| Formula | Space group | System | lab value | Functional | Remark | Result |
|---|---|---|---|---|---|---|
| TiCrGe | P-62m | (20-21) surface | - | DFT-PBEsol | - | surface energy γ 2.21 J m⁻² |
| Lu8Cu4Mn3FeO20 | Pm | - | - | r²SCAN+U | - | magnetization M 0.00 μ_B/atom |
| Mn3Nb3Si2B | P-62m | - | - | DFT-r2SCAN | - | bulk modulus B 128 GPa |
| Cu5AuSnGe | Pmm2 | (100) surface | - | DFT-r2SCAN | - | surface energy γ 0.86 J m⁻² |
| Ti2PN | P63/mmc | - | - | r²SCAN+rVV10 | - | ρ 4.83 g cm⁻³; decomposition energy ΔEd (compound minus competing phases) 123 meV atom⁻¹; cohesive energy per atom 6.10 eV atom⁻¹; electronic DOS g(EF) 0.31 per eV per atom |
| FeLi3O4 | Pmn21 | - | - | r²SCAN+U | - | bulk modulus B 67 GPa |
| GaFe4Sb3 | P63/mmc | - | - | DFT-r2SCAN | - | ρ 7.67 g cm⁻³; cohesive energy per atom 3.52 eV atom⁻¹; electronic DOS g(EF) 0.543 per eV per atom |
| V7O12 | R3c | - | - | r²SCAN+U | - | maximum on-site magnetic moment 1.49 Bohr magnetons; magnetization 0.64 T; energy change from FM to the most stable non-FM ordering 6 meV per magnetic atom |
| Fe8Mn3O16 | Ama2 | - | - | r²SCAN+U | - | ρ 4.84 g cm⁻³; decomposition energy ΔEd (compound minus competing phases) 45 meV atom⁻¹ |
| MgScCCl | P63mc | - | - | DFT-r2SCAN | - | shear modulus G 40 GPa; Young's modulus E 103 GPa |
| Hf2LaLiN4 | Cmcm | spin-unpolarized | - | DFT-r2SCAN | - | ρ 9.43 g cm⁻³; cohesive energy per atom 6.41 eV atom⁻¹ |
| RhFe2 | I4/mmm | - | - | DFT-r2SCAN | - | bulk modulus B 201 GPa |
| PdCuO2 | P42/mmc | - | - | r²SCAN+U+rVV10 | - | shear modulus G 27.2 GPa; Young's modulus E 77.6 GPa |
| Al2P2O8 | P-1 | - | Al2P2O8 (phase not stated): optical gap 8.1 eV | DFT-HSE06 | - | calculated VBM–CBM gap 5.56 eV |
| Cu2SiO3(SeO3) | P-1 | - | - | HSE06+D3 | - | calculated VBM–CBM gap 3.47 eV |
| Mo2CaO4 | I-4m2 | - | - | DFT-HSE06 | - | ΔHf -2.06 eV atom⁻¹ |
| V2ZrS5 | P-1 | - | - | r²SCAN+rVV10 | the magnetic order is undecided | maximum on-site magnetic moment 1.90 Bohr magnetons; magnetization 0.30 T; absolute spin polarisation at the Fermi level 100 %; energy change from FM to the most stable non-FM ordering 3 meV per magnetic atom |
| TiCaC | P-3 | - | - | DFT-r2SCAN | - | ΔHf -0.46 eV atom⁻¹ |
| Pt2FeMn3 | Cmmm | - | - | DFT-r2SCAN | - | ρ 12.00 g cm⁻³; decomposition energy ΔEd (compound minus competing phases) 60 meV atom⁻¹; cohesive energy per atom 4.77 eV atom⁻¹; electronic DOS g(EF) 0.37 per eV per atom |
| PdBe2Br6 | C2/m | - | - | optB86b-vdW | - | ΔHf -0.77 eV atom⁻¹ |
| Hf3CN | R3m | - | - | DFT-r2SCAN | - | mean atomic volume 14.4 Å³ per atom |
| SnCr6Ti6Ge5 | P21/m | - | - | DFT-r2SCAN | - | mean atomic volume 15.7 Å³ per atom |
| Ti2SiN4 | Fd-3m | - | - | DFT-r2SCAN | - | magnetization M 0.00 μ_B/atom |
| Na4SrLa3Ta2V6O24 | R32 | - | - | DFT-r2SCAN | - | ΔHf -2.95 eV atom⁻¹ |